[RPBE//rev-vdW-DF2] AlF adsorbate on Al-terminated γ-TiAl (110) (remark: the same calculation in rev-vdW-DF2 missed its lab check): adsorption energy, with more negative values meaning stronger binding = -1.89 eV, formation energy w.r.t. Al(s) + HF(g) + H2(g) = -1.83 eV
[ωB97M-V//r2SCAN+rVV10] CF4 on the hydroxylated (111) surface of cubic bixbyite Y2O3, 3.1 bridging OH nm⁻², adsorbed without dissociation, 0.52/nm² (remark: not checked against measurements): Ead (negative values indicate attraction to the surface) = -0.37 eV
[HSE06-D3//r2SCAN+rVV10] H2S adsorbed on β-Si3N4(0001) carrying 6.0 Cl atoms and 6.0 NH groups per square nanometre, adsorbed without dissociation, 0.67/nm² (remark: not checked against measurements): Ead (negative values indicate attraction to the surface) = -0.20 eV
[rev-vdW-DF2//r2SCAN+rVV10] NH2 adsorbed on the hydrogen-terminated Si0.5Ge0.5(100) surface with a (2×1) dimer reconstruction and a single H on each dimer atom, adsorbed without dissociation, 0.82/nm² (remark: not checked against measurements; one random arrangement of the alloy; a bond of the surface opens): Ead (negative values indicate attraction to the surface) = -2.02 eV
[rev-vdW-DF2//r2SCAN+rVV10] adsorbed TMA on the clean GaAs (110) facet, adsorbed without dissociation, 0.74/nm² (remark: the same calculation in r2SCAN+rVV10 missed its lab check; counts from the monomer, though the vapour can be largely dimers): Ead (negative values indicate attraction to the surface) = -0.94 eV
[r2SCAN+rVV10] Cr(acac)3 adsorbed on α-cristobalite SiO2(101) with 4.9 single silanols per nm², adsorbed without dissociation, 0.61/nm² (remark: this method missed its lab check): Ead (negative values indicate attraction to the surface) = -1.49 eV
[HSE06-D3//r2SCAN+rVV10] Pt(MeCp)Me3 adsorbed on chlorinated monoclinic HfO2(-111), with 2.3 terminal Cl and 6.9 bridging Cl per nm², adsorbed without dissociation, 0.76/nm² (remark: not checked against measurements): Ead (negative values indicate attraction to the surface) = -0.79 eV
[r2SCAN+rVV10//rev-vdW-DF2] CH2NH adsorbed on Co/Si-terminated CoSi2(110) (remark: the same calculation in rev-vdW-DF2 missed its lab check): adsorption energy, with more negative values meaning stronger binding = -2.16 eV, ΔE_form with CH4, NH3 and H2 gases as the energy reference = 0.53 eV
[RPA@PBEsol//r2SCAN+rVV10] MeOH adsorbed on a free monolayer of MoS2, adsorbed without dissociation, 0.72/nm² (remark: not checked against measurements): Ead (negative values indicate attraction to the surface) = -0.16 eV
[rev-vdW-DF2//r2SCAN+rVV10] HF adsorbed on hydroxylated anatase TiO2(001), with 4.7 terminal OH per nm², coverage 0.78 per nm², intact (remark: not checked against measurements; the real surface's reconstruction is left out; at best metastable, as a reacted form is lower in r2SCAN+rVV10): Ead (negative values indicate attraction to the surface) = -0.64 eV
[optB88-vdW//rev-vdW-DF2] CH2CCCCH2 adsorbed on CsCl-type RuSi(110) with Ru/Si termination (remark: the same calculation in rev-vdW-DF2 missed its lab check): adsorption energy, with more negative values meaning stronger binding = -2.29 eV, formation energy w.r.t. CH4(g) + H2(g) = 6.73 eV
[r2SCAN+rVV10//rev-vdW-DF2] SiBr3Cl adsorbed on Si-terminated C49-TiSi2(021) (axes a < c < b) (remark: the same calculation in rev-vdW-DF2 missed its lab check): adsorption energy, with more negative values meaning stronger binding = -0.45 eV, formation energy relative to HCl(g), SiH4(g), HBr(g) and H2(g) = -3.62 eV
[RPBE-D3//r2SCAN+rVV10] trimethylaluminum (TMA) on H-terminated Si(111) (one H per top-layer Si atom), adsorbed without dissociation, 0.87/nm² (remark: not checked against measurements; counts from the monomer, though the vapour can be largely dimers): Ead (negative values indicate attraction to the surface) = -0.41 eV
[r2SCAN+rVV10] BuNH2 adsorbed on TiN(111), with a full layer of O in the places of the next N, adsorbed without dissociation, 1.08/nm² (remark: not checked against measurements; an idealized termination; a bond of the surface opens): Ead (negative values indicate attraction to the surface) = -1.13 eV
[RPBE-D3//r2SCAN+rVV10] adsorbed B2H6 on clean MgO(100), adsorbed without dissociation, 0.71/nm² (remark: not checked against measurements; at best metastable, as a reacted form is lower in r2SCAN+rVV10): Ead (negative values indicate attraction to the surface) = -0.46 eV
[ωB97M-V//r2SCAN+rVV10] NO adsorbate on a bare α-Al2O3(0001) slab, adsorbed without dissociation, 0.73/nm² (remark: not checked against measurements): Ead (negative values indicate attraction to the surface) = -0.45 eV
[rev-vdW-DF2] N2H4 on Mo(110) (remark: this method missed its lab check): adsorption energy, with more negative values meaning stronger binding = -1.73 eV, formation energy w.r.t. NH3(g) + H2(g) = 0.16 eV
[r2SCAN+rVV10] SiMe3Cl adsorbed on a free monolayer of WSe2, adsorbed without dissociation, 0.66/nm² (remark: not checked against measurements): Ead (negative values indicate attraction to the surface) = -0.37 eV
[rev-vdW-DF2//r2SCAN+rVV10] WCl5 adsorbed on a free sheet of graphene, coverage 0.77 per nm², intact (remark: not checked against measurements): Ead (negative values indicate attraction to the surface) = -0.50 eV
[r2SCAN+rVV10] Nb(NMe2)5 adsorbed on bare Cu(111), adsorbed without dissociation, 0.67/nm² (remark: this method missed its lab check): Ead (negative values indicate attraction to the surface) = -1.24 eV
[RPBE//rev-vdW-DF2] cyclo[CH2CH2CH2CHCH]* on Ru(10-11) (remark: the same calculation in rev-vdW-DF2 missed its lab check): adsorption energy, with more negative values meaning stronger binding = -0.50 eV, formation energy w.r.t. CH4(g) + H2(g) = 4.87 eV
[rev-vdW-DF2//r2SCAN+rVV10] H2O adsorbed on fluorinated hexagonal La2O3(0001), with 15.0 F per nm², adsorbed without dissociation, 0.83/nm² (remark: not checked against measurements; one of several forms of this termination; the surface is metastable, as it has a lower form; a bond of the surface opens): Ead (negative values indicate attraction to the surface) = -0.70 eV
[ωB97M-V//r2SCAN+rVV10] W(CO)6 adsorbed on fluorinated monoclinic ZrO2(-111), with 18.0 F per nm², coverage 0.75 per nm², intact (remark: not checked against measurements; the surface is metastable, as it has a lower form; a bond of the surface opens): Ead (negative values indicate attraction to the surface) = -0.74 eV
[rev-vdW-DF2] SiCl3N(CH3)2 on the Co/Si-terminated (100) surface of CoSi (remark: this method missed its lab check; an adsorbed state has a lower form, perhaps behind a barrier): adsorption energy, with more negative values meaning stronger binding = -1.02 eV, formation energy relative to CH4(g), NH3(g), SiH4(g), HCl(g) and H2(g) = -2.10 eV